Mg3AgCu2 [P4/mmm] was studied in SOGGA11, where its energy of formation equals -0.15 eV per atom.
Within mTASK, CsLi2P [Pmmn, No. 59] (remark: doubtful) is found to have a hole mass (harmonic mean over directions) of 0.738 m_e.
Within r2SCAN, ZrRu3Si2 [P6/mmm, No. 191] is found to have a density of states within about 0.2 eV of the Fermi level of 0.672 states/eV per atom, a shear modulus (Hill average) of 107.3 GPa, a Young's modulus (Hill average) of 277.6 GPa, an elastic constant C11 of 341.7 GPa, an elastic constant C12 of 121.4 GPa and an elastic constant C13 of 183.8 GPa.
Within OFR2, CrNi4 [I4/m, No. 87] is found to have a volume of 10.4 Å³ per atom.
Within PBEsol, ordered Mg0.8Hg0.2O [I4/m, No. 87] is found to have a shear modulus (Hill average) of 81.47 GPa, a Young's modulus (Hill average) of 207.1 GPa, an elastic constant C11 of 233.7 GPa, an elastic constant C12 of 96.30 GPa and an elastic constant C13 of 112.5 GPa.
Within r2SCANh, ordered In0.25Al0.75N [Pm, No. 6] is found to have a theoretical smallest direct gap of 3.320 eV.
Ba3Mg2ZnCu6 [C2/m, No. 12] was studied in TM, where its density of states within about 0.4 eV of the Fermi level equals 0.542 states/eV per atom.
TaW2Mo2 [I4/mmm] was studied in HSE06, where its density of states within about 0.2 eV of the Fermi level equals 0.250 states/eV per atom.
SrCaGa2 [Amm2] was studied in PBEsol, where its volume equals 27.2 Å³ per atom.
CaZnCuGe2 [I-4m2, No. 119] was studied in MS-PBEl, where its energy of formation equals -0.38 eV per atom.
ordered Ba0.5Ca0.5Si2 [P-3m1, No. 164] was studied in r2SCAN, where its volume equals 23.3 Å³ per atom.
ordered Mg0.5Zn0.5O [Pmmn, No. 59] (+1% biaxial strain in the (100) plane) was studied in r2SCAN, where its energy relative to the unstrained cell equals 2.062 meV/atom and its mean in-plane stress, positive in tension equals 3.528 GPa.
Within r2SCAN, MgYZn2Pb [I-4m2, No. 119] is found to have a volume of 21.6 Å³ per atom.
Within HSE06, chalcopyrite CuGaSe2 [I-42d] (+2.25% biaxial strain in the (110) plane, other dimensions held) is found to have a theoretical band gap of 1.20 eV. When unstrained CuGaSe2 (chalcopyrite, I-42d) is measured, the band gap is 1.66 eV.
Within SCAN, GaAl3N2As2 [P3m1, No. 156] is found to have a density of states within about 0.2 eV of the Fermi level of 0.098 states/eV per atom.
Within HISS, Zr3P4 [I-43d, No. 220] is found to have a volume of 17.2 Å³ per atom.
WMn2Si [Fm-3m, No. 225] was studied in LDA (remark: without LO-TO splitting), where its top optical phonon equals 345 cm⁻¹.
CaCoAlSi2 [I-4m2] was studied in HSE06 (remark: without LO-TO splitting), where its top optical phonon equals 445 cm⁻¹.
cubic double perovskite Ba2ScTaO6 was studied in r2SCAN, where its volume equals 14.0 Å³ per atom.
CdCo2P2 [I4/mmm, No. 139] (+1.5% biaxial strain in the (100) plane) was studied in vdW-DF3-opt1, where its volume equals 13.4 Å³ per atom.
Within r2SCANh, NaAlS2 [P-4m2, No. 115] is found to have a volume of 22.6 Å³ per atom.
Within PBEsol, germanium(IV) sulfide (GeS2) [P3121, No. 152] (+1.5% biaxial strain in the (0001) plane) (remark: without LO-TO splitting) is found to have a top optical phonon of 392 cm⁻¹.
Ag2HgGeTe4 [I-42m, No. 121] was studied in r2SCAN, where its volume equals 32.3 Å³ per atom.
BeCdSe2 [P-4m2] was studied in LAK, where its volume equals 23.4 Å³ per atom.